First-principles data

| crystal | symmetry | observed | functional | ΔE$_f$ [eV per atom] |
|---|---|---|---|---|
| PbSiO3 | Cmcm | PbSiO3 (alamosite, P2/c): formation enthalpy = -273.83 kcal/mol, or -2.3749 eV/atom | PBE+D3(BJ) | -1.86 |